Simulation summary

| compound | symmetry | system | functional | remark | result |
|---|---|---|---|---|---|
| α-quartz silicon(IV) oxide | - | Hg substitutional on Si, net magnetization 1 μB (q = +1), 0 μB (q = 0) | HISS | it has rearranged away from the named sites; the same atoms are lower as another defect | mass-weighted lattice relaxation ΔQ between the +1 and 0 charge states 3.32 amu^½ Å; ΔR_max between charge states +1 and 0 0.21 Å |
| m-zirconium(IV) oxide | - | Os substitutional on Zr, net magnetization 1 μB (q = +3), 2 μB (q = +2) | DFT (r2SCAN) | - | mass-weighted lattice relaxation ΔQ between the +3 and +2 charge states 1.66 amu^½ Å; ΔR_max between charge states +3 and +2 0.10 Å |
| beta-Si3N4 | P63/m | interstitial Ti, net spin 3 μB at charge +1 and 2 μB at charge 0 | HISS | one charge is never the lowest (negative U) | mass-weighted lattice relaxation ΔQ between the +1 and 0 charge states 1.34 amu^½ Å; ΔR_max between charge states +1 and 0 0.15 Å |
| diamond cubic elemental silicon | - | Ni at an interstitial site next to a substitutional S impurity, net magnetization 0 μB (q = +2), 1 μB (q = +1) | DFT (r2SCAN) | - | mass-weighted lattice relaxation ΔQ between the +2 and +1 charge states 1.32 amu^½ Å; ΔR_max between charge states +2 and +1 0.14 Å |
| wurtzite gallium mononitride | - | Rh at an interstitial site, net magnetization 2 μB (q = +1), 1 μB (q = 0) | hybrid DFT (HSE06) | - | mass-weighted lattice relaxation ΔQ between the +1 and 0 charge states 11.22 amu^½ Å; ΔR_max between charge states +1 and 0 0.92 Å |
| 4H-carborundum | - | vacancy on the Si sublattice next to a F substitutional on C, at the hexagonal C site and the quasi-cubic Si site, total magnetic moment 0 μB (charge -1) and 1 μB (charge -2), metastable state of charge -2 | hybrid DFT (HSE06) | - | mass-weighted lattice relaxation ΔQ between the -1 and -2 charge states 1.70 amu^½ Å; ΔR_max between charge states -1 and -2 0.34 Å |
| alpha-Al2O3 | R-3c | P on O's site, net spin 0 μB at charge +3 and 1 μB at charge +2, in a metastable form at charge +3 | DFT (r2SCAN) | it has rearranged away from the named sites; one charge is never the lowest (negative U) | mass-weighted lattice relaxation ΔQ between the +3 and +2 charge states 3.50 amu^½ Å; ΔR_max between charge states +3 and +2 0.46 Å |
| zinc-blende SiGe | F-43m | N on Si's site, an ordered alloy, net spin 0 μB at charge +1 and 1 μB at charge 0 | DD-r²SCAN | - | mass-weighted lattice relaxation ΔQ between the +1 and 0 charge states 0.68 amu^½ Å; ΔR_max between charge states +1 and 0 0.02 Å |
| H_i near the interfaces of Hf0.5Zr0.5O2 with a SiO2 interlayer on Si(001) | - | 6.5 Å deep in the Si from interface 1, upper Si(001) surface facing SiO2, bonds to 2 Si at charge +1 vs. 1 Si at charge -1 | hybrid DFT (HSE06) | one site in one model; its depth differs with its charge; this method missed its lab check; includes rebonding | 1D configuration coordinate offset ΔQ, charge states +1/-1 5.0 amu^½ Å |
| interstitial H near the interface of Al2O3 on Si(001) | - | 0.2 Å into the Si from interface 2, the lower (001) face of Si against Al2O3, bonded to 1 O at charge +1, bonded to 1 Si at charge -1 | hybrid DFT (HSE06) | one site in one model; this method missed its lab check; includes rebonding | 1D configuration coordinate offset ΔQ, charge states +1/-1 5.9 amu^½ Å |
| oxygen vacancy near the HfSiO4/Si(001) interface | - | 5.7 Å inside the a-HfSiO4 layer, measured from interface 2 at the lower Si (001) face, site with 2 Si neighbours | hybrid DFT (HSE06) | one site in one model; one charge is only metastable; not converged with the cell's size; a lower structure may be missing; this method missed its lab check; includes rebonding | 1D configuration coordinate offset ΔQ, charge states +2/0 18.0 amu^½ Å |
| H interstitial near the nitrided SiO2/4H-SiC interface on the polar faces | - | defect 3.5 Å deep in amorphous SiO2 from interface no. 1, nitridated SiO2 on the Si face of (0001) 4H-SiC, bonding to 1 O at net charge +1 and 1 Si at -1 | hybrid DFT (HSE06) | one site in one model; its depth differs with its charge; this method missed its lab check; includes rebonding | 1D configuration coordinate offset ΔQ, charge states +1/-1 5.4 amu^½ Å |
| monoclinic hafnium(IV) oxide | - | Pd substitutional on Hf, net magnetization 0 μB (q = 0), 1 μB (q = -1) | DFT (r2SCAN) | - | mass-weighted lattice relaxation ΔQ between the 0 and -1 charge states 2.07 amu^½ Å; ΔR_max between charge states 0 and -1 0.22 Å |
| bixbyite diindium trioxide | Ia-3, cubic | vanadium substitutional on In, In site type: 6 × O at mean 2.19 Å, spin polarization 0 μB at q = +2 and 1 μB at q = +1 | DD-r²SCAN | - | mass-weighted lattice relaxation ΔQ between the +2 and +1 charge states 2.51 amu^½ Å; ΔR_max between charge states +2 and +1 0.13 Å |
| diamond-cubic germanium | Fd-3m, cubic | substitutional Mn impurity, net magnetization 3 μB (q = 0), 4 μB (q = -1) | DFT (r2SCAN) | may be a broken-symmetry spin state; depends on the cell's size | mass-weighted lattice relaxation ΔQ between the 0 and -1 charge states 1.70 amu^½ Å; ΔR_max between charge states 0 and -1 0.06 Å |
| CuAu-I ordered InGaAs2 | P-4m2 | In on As's site, net spin 1 μB at charge +1 and 0 μB at charge 0 | DFT (r2SCAN) | - | mass-weighted lattice relaxation ΔQ between the +1 and 0 charge states 4.09 amu^½ Å; ΔR_max between charge states +1 and 0 0.19 Å |
| zinc blende gallium monoarsenide | - | As on the Ga site, net magnetization 1 μB (q = +1), 0 μB (q = 0) | DFT (r2SCAN) | this level is far from its measurements | mass-weighted lattice relaxation ΔQ between the +1 and 0 charge states 1.53 amu^½ Å; ΔR_max between charge states +1 and 0 0.06 Å |
| β-gallium sesquioxide | C2/m, monoclinic | Tc substitutional on Ga, Ga site surrounded by 4 O atoms averaging 1.84 Å away, m_tot(q = +3) = 1 μB, m_tot(q = +2) = 2 μB, q = +2 not in its ground-state configuration | HISS | - | mass-weighted lattice relaxation ΔQ between the +3 and +2 charge states 2.18 amu^½ Å; ΔR_max between charge states +3 and +2 0.09 Å |